DFT results

Formula & Symmetry & Case & Theory & Remark & Result \\
\hline
CrNiP & Pnma & dilute Nb solute & r²SCAN & it replaces Cr & heat of solution at saturation 0.38 eV; change of volume 4.9 Å³ per solute atom; solute moment 0.1 μB \\
ordered TiGe$_{1.5}$Si$_{0.5}$ & No. 51 & dilute V dopant & r²SCAN & it replaces Ti & heat of solution at saturation 0.95 eV; change of volume -3.3 Å³ per solute atom \\
Hf$_{2}$InC MAX phase & - & dilute Al dopant & r²SCAN & it replaces In & heat of solution at saturation 0.27 eV; change of volume -2.0 Å³ per solute atom \\
ThPtGa & P-62m & dilute Al solute & r²SCAN & it replaces Ga & heat of solution at saturation -0.02 eV; change of volume 0.6 Å³ per solute atom \\
Nb5GaSn2 & I4/mcm & dilute Si solute & r²SCAN & it replaces Ga & heat of solution at saturation -0.02 eV; change of volume -2.3 Å³ per solute atom \\
CaCo2Ge2 & I4/mmm & dilute Ba solute & r²SCAN & it replaces Ca & heat of solution at saturation 1.13 eV; change of volume 15.8 Å³ per solute atom \\
Co2B & I4/mcm & dilute Ni solute & r²SCAN & it replaces Co & heat of solution at saturation 0.18 eV; change of volume 0.0 Å³ per solute atom; solute moment 0.4 μB \\
HfMn6Sn6 & P6/mmm & dilute Se solute & r²SCAN & it replaces Sn & heat of solution at saturation 1.16 eV; change of volume 1.9 Å³ per solute atom \\
perovskite CaRuO$_{3}$ & - & dilute Co dopant & r²SCAN & it replaces Ru & heat of solution at saturation -0.15 eV; change of volume -0.3 Å³ per solute atom; solute moment -2.3 μB \\
hexagonal Mn$_{3}$Ga & - & dilute Sn dopant & r²SCAN & it replaces Ga & heat of solution at saturation 0.25 eV; change of volume 8.8 Å³ per solute atom \\
CaF2-type NiSi$_{2}$ & - & dilute Bi dopant & r²SCAN & it replaces Si & heat of solution at saturation 3.02 eV; change of volume 19.4 Å³ per solute atom \\
Mn$_{2}$Al$_{3}$ & No. 213 & dilute Ta dopant & r²SCAN & it replaces Al & heat of solution at saturation 0.93 eV; change of volume 4.7 Å³ per solute atom \\
Mo$_{2}$C & No. 162 & dilute In dopant & r²SCAN & it replaces Mo & heat of solution at saturation 2.37 eV; change of volume 5.0 Å³ per solute atom \\
Ti2GeSi3 & Pmmn & dilute P solute & r²SCAN & it replaces Ge & heat of solution at saturation 0.70 eV; change of volume -3.7 Å³ per solute atom \\
hexagonal TiB$_{2}$ & - & dilute Cu dopant & r²SCAN & it replaces Ti & heat of solution at saturation 1.92 eV; change of volume 0.4 Å³ per solute atom \\
Cu$_{2}$MnAl Heusler alloy & No. 225 & dilute Ru dopant & r²SCAN & it replaces Cu & heat of solution at saturation 0.75 eV; change of volume 2.6 Å³ per solute atom; solute moment 0.4 μB \\